InGa3SeS3 (R3m)
functional: r²SCAN+rVV10
magnetic moment: 0.00 Bohr magnetons per atom

UV2O8 (Pban)
functional: r²SCAN+rVV10
magnetic moment: 0.00 Bohr magnetons per atom